When SiH3I in P2_1/c, No. 14 is calculated with r2SCAN+rVV10, the mean Bader basin volume V_Bader of Si is 7.2 Å^3, the mean Bader basin volume V_Bader of H is 12.6 Å^3 and the mean Bader basin volume V_Bader of I is 49.9 Å^3.
When Y2Rh2Au in P4/mbm, No. 127 is calculated with r2SCAN, the mean Bader basin volume V_Bader of Y is 14.6 Å^3, the mean Bader basin volume V_Bader of Rh is 22.5 Å^3 and the mean Bader basin volume V_Bader of Au is 26.2 Å^3.
When Ni3Cu in P-6m2, No. 187 is calculated with r2SCAN, the mean Bader basin volume V_Bader of Ni is 10.7 Å^3 and the mean Bader basin volume V_Bader of Cu is 10.8 Å^3.
We ran r2SCAN on Y3ZnSi3 in Imm2, No. 44 and found that its mean Bader basin volume V_Bader of Y is 16.8 Å^3, its mean Bader basin volume V_Bader of Zn is 19.2 Å^3 and its mean Bader basin volume V_Bader of Si is 25.7 Å^3.
When Ti6RhSe2 in P-62m, No. 189 is calculated with r2SCAN, the mean Bader basin volume V_Bader of Ti is 12.3 Å^3, the mean Bader basin volume V_Bader of Rh is 24.8 Å^3 and the mean Bader basin volume V_Bader of Se is 23.0 Å^3.
When Pd6AgAs in C2/m, No. 12 is calculated with r2SCAN, the mean Bader basin volume V_Bader of Pd is 15.6 Å^3, the mean Bader basin volume V_Bader of Ag is 15.6 Å^3 and the mean Bader basin volume V_Bader of As is 13.7 Å^3.
We ran r2SCAN on Cs3NpO4(OH)2·3H2O in C2/c and found that its mean Bader basin volume V_Bader of Cs is 34.6 Å^3, its mean Bader basin volume V_Bader of Np is 13.8 Å^3, its mean Bader basin volume V_Bader of O is 17.3 Å^3 and its mean Bader basin volume V_Bader of H is 2.0 Å^3.
When V2CrFe in P4/mmm, No. 123 is calculated with r2SCAN, the mean Bader basin volume V_Bader of V is 11.0 Å^3, the mean Bader basin volume V_Bader of Cr is 13.5 Å^3 and the mean Bader basin volume V_Bader of Fe is 15.1 Å^3.
We ran r2SCAN+rVV10 on Cs2LiHfSb2 in Ibam, No. 72 and found that its mean Bader basin volume V_Bader of Cs is 41.0 Å^3, its mean Bader basin volume V_Bader of Li is 4.4 Å^3, its mean Bader basin volume V_Bader of Hf is 20.6 Å^3 and its mean Bader basin volume V_Bader of Sb is 53.7 Å^3.
We ran r2SCAN+rVV10 on alpha-PdCl2 and found that its mean Bader basin volume V_Bader of Pd is 18.4 Å^3 and its mean Bader basin volume V_Bader of Cl is 24.5 Å^3.
We ran r2SCAN+rVV10 on Rb6OBr4 in R-3c, No. 167 and found that its mean Bader basin volume V_Bader of Rb is 28.7 Å^3, its mean Bader basin volume V_Bader of O is 19.6 Å^3 and its mean Bader basin volume V_Bader of Br is 47.0 Å^3.
We ran r2SCAN+rVV10 on FrAmSe4 in P4/nbm, No. 125 and found that its mean Bader basin volume V_Bader of Fr is 42.9 Å^3, its mean Bader basin volume V_Bader of Am is 20.7 Å^3 and its mean Bader basin volume V_Bader of Se is 29.6 Å^3.
When CaAuZnGe2 in I-4m2, No. 119 is calculated with r2SCAN, the mean Bader basin volume V_Bader of Ca is 14.3 Å^3, the mean Bader basin volume V_Bader of Au is 24.7 Å^3, the mean Bader basin volume V_Bader of Zn is 15.3 Å^3 and the mean Bader basin volume V_Bader of Ge is 21.8 Å^3.
We ran r2SCAN on CoRu5Al6 in Immm, No. 71 and found that its mean Bader basin volume V_Bader of Co is 15.9 Å^3, its mean Bader basin volume V_Bader of Ru is 22.0 Å^3 and its mean Bader basin volume V_Bader of Al is 5.0 Å^3.
When VSb3(PO4)6 in P1, No. 1 is calculated with r2SCAN+U, the mean Bader basin volume V_Bader of V is 7.7 Å^3, the mean Bader basin volume V_Bader of Sb is 8.5 Å^3, the mean Bader basin volume V_Bader of P is 2.8 Å^3 and the mean Bader basin volume V_Bader of O is 15.8 Å^3.
We ran r2SCAN on CaNiPtSi2 in I-4m2, No. 119 and found that its mean Bader basin volume V_Bader of Ca is 12.6 Å^3, its mean Bader basin volume V_Bader of Ni is 14.2 Å^3, its mean Bader basin volume V_Bader of Pt is 24.0 Å^3 and its mean Bader basin volume V_Bader of Si is 15.3 Å^3.